Q: What does r2SCAN+rVV10 give for triclinic C15H16INORu (P-1)?
A: The EFG tensor eigenvalue V_zz for N is -4.59 ×10²¹ V/m², the EFG asymmetry (N) is 0.10, the absolute value of eQV_zz/h at the nitrogen nucleus is 2.27 MHz, the highest pure quadrupole resonance frequency of nitrogen is 1.76 MHz, the EFG tensor eigenvalue V_zz for Ru is 12.4 ×10²¹ V/m² and the EFG asymmetry (Ru) is 0.55.

Task: estimate the r2SCAN+rVV10 result for CsBiCdCl6 (P312).
Answer: density of states effective mass for electrons 2.7 mₑ, effective DOS N_c (T = 300 K) 1.1e+20 cm⁻³, energy offset of the second conduction band from the first 0.19 eV, hole effective mass m_h* 31 mₑ, density-of-states mass m_d* for holes 20 mₑ and valence band effective density of states N_v at 300 K 2.3e+21 cm⁻³

Task: estimate the r²SCAN result for WMo3 (P2/m).
Answer: V/N 15.7 Å³/atom

Task: estimate the r2SCAN+rVV10 result for triclinic C6H9N3O5 (P-1).
Answer: formation energy per atom -0.57 eV/atom